Simulation summary

Compound	Symmetry	System	Method	Remark	Result	expt.
PdAg3	I4/mmm	-	GGA-PBE	-	lattice constant a 4.121 Å; lattice constant c 8.057 Å; density 10.44 g/cm³; mean distance to the nearest neighbour 2.881 Å; shortest distance between two atoms 2.881 Å	-
(010) orthorhombic Fe3CoPdNi surface	Amm2	d_slab = 3.6 Å	GGA-PBEsol	-	surface energy 2.45 J/m2	-
α-PbO2-type GeO2	Pbcn	neutral Ge vacancy, 24-atom cell	GGA-PBEsol	-	mean outward shift of the defect site's first shell of neighbours 0.078 Å; largest shift of a host atom 0.149 Å	-
HfTa2C3	P-3m1	(10-10) surface, 11.0 Å film	PET-OMat-S (machine-learned potential)	-	surface energy 3.46 J/m2	-
monoclinic ordered W0.5Mo0.5Te2	Cm	atomically thin sheet, 2-layer slab	rev-vdW-DF2	doubtful	ionization energy 4.96 eV	-
GaAlP2	R3m	neutral Ga-on-P antisite (next to 3 Al and 1 Ga), 28-atom cell, from the pure elements	LDA	doubtful: it includes the strain energy of another functional's geometry	formation energy 3.51 eV	-
(100) monoclinic LiCuO2 surface	C2/m	d_slab = 7.5 Å	GGA-PBEsol	-	ionization energy 5.98 eV	-
tetragonal ordered Cd0.4Zn0.6Te	I-4m2	-	GGA-PBEsol	-	formation energy -0.38 eV/atom	-
β-AlGaO3	-	-	SevenNet-l3i5 (machine-learned potential)	-	formation energy -2.44 eV/atom	-
orthorhombic Pt2Pd3	Immm	-	EAM (force field)	-	lowest optical phonon at the zone centre (negative if imaginary) 67.01 cm⁻¹	-
monoclinic IrPd3	P21/m	-	GGA-PBEsol	-	shortest distance between two atoms 2.650 Å	-
orthorhombic ordered Si0.5Ge0.5O2	Pnc2	-	rSCAN	doubtful: it includes the strain energy of another functional's geometry	energy of mixing from GeO2 and SiO2 in the Pbcn structure 18.11 meV/atom	-
monoclinic Au2Ag5PdIn2	Pm	-	GGA-PBE	-	volume 18.8 Å³/atom	-
(001) orthorhombic CaMgSi surface	Pnma	d_slab = 4.1 Å	LDA	-	ionization energy 2.85 eV	-
O3-NaTiO2	-	Ti-site Zr, site fraction 1/7	LAK	doubtful	spin polarisation near the Fermi level -30.28 %; net spin moment of the cell 5 μB; largest spin moment on one atom 0.726 μB	-
Pt2TeS3	P-3m1	-	rVV10	doubtful: the cell and its end members may not have kept one structure	energy of mixing from PtS2 and PtTe2 in the P-3m1 structure 28.50 meV/atom	-
trigonal ordered PtSSe0.5Te0.5	P3m1	atomically thin sheet, 3-layer slab	PBE+D3(BJ)	-	cleavage energy 0.77 J/m2	-
trigonal ordered W0.75Mo0.25S0.75Se1.25	P3m1	Se-site Sb (site 4 of 5), site fraction 1/15	GGA-PBE	doubtful	net spin moment of the cell 0.103 μB; largest spin moment on one atom 0.032 μB	-
tetragonal Cu2NF	P-4m2	N-site C, C doping level: 25%	r²SCAN	-	density of states within about 0.4 eV of the Fermi level 0.314 states/eV per atom	-
rhombohedral HfGeSi4N8	R3m	-	GGA-PBEsol	-	mean electron effective mass 0.36 m_e	-
CdS	-	(11-20) surface slab, ca. 8 Å thick, outermost sulfur exchanged for tellurium	GGA-PBE	-	mean distance to the nearest neighbour 2.597 Å; height between the outermost atoms 7.443 Å; distance from a replaced site to the nearest atom of the rest of the film 2.766 Å	-
monoclinic In3Al3As2PBi3	Cm	-	PET-OMat-S+D3(BJ) (machine-learned potential)	-	transverse speed of sound in a polycrystal 2.046 km/s; elastic Debye temperature 219.3 K	-
cubic CaMg3O4	Pm-3m	-	GGA-PBE	-	volume 10.9 Å³/atom	-
(100) tetragonal ordered InAs0.4Sb0.6 surface	I-4m2	d_slab = 9.2 Å	LAK	-	theoretical smallest direct gap 0.906 eV	bulk InAs0.4Sb0.6 (alloy, F-43m): optical gap = 0.1 eV (298 K, approximate composition of gap minimum; may be raised by Moss-Burstein shift, optical absorption)
orthorhombic Ti2NiSn	Ama2	-	GGA-PBE	-	lattice constant a 4.551 Å; lattice constant b 9.950 Å; lattice constant c 5.871 Å; density 6.825 g/cm³; mean distance to the nearest neighbour 2.605 Å; shortest distance between two atoms 2.519 Å	-
monoclinic Sc4YAlN6	C2	-	GGA-PBE	-	lattice constant a 5.550 Å; lattice constant b 9.613 Å; lattice constant c 5.546 Å; β of the conventional cell 109.5 °	-
(110) orthorhombic TaMoCo2 surface	Pmmm	d_slab = 4.3 Å	r²SCAN	-	theoretical band gap 0.00 eV	-
chalcopyrite CuGaSe2	I-42d	(110) surface, 4.0 Å film	LDA	-	theoretical smallest direct gap 2.002 eV	bulk CuGaSe2 (I-42d): band gap = 1.68 eV (bulk)
(100) tetragonal ordered InP0.2As0.8 surface	I-4m2	d_slab = 6.5 Å	GGA-PBE	-	electron affinity 4.39 eV	-
Mo2AsP	Pmc21	-	PBE+rVV10L	doubtful: it includes the strain energy of another functional's geometry	formation energy -0.40 eV/atom	-
WVS3Se	P3m1	neutral S-on-W antisite, 24-atom cell, from the pure elements	GGA-PBE	doubtful: it includes the strain energy of another functional's geometry	formation energy 6.65 eV	-
monoclinic MgGeO3	C2/m	-	mBJ	doubtful	hole mass (harmonic mean over directions) 4.133 m_e	-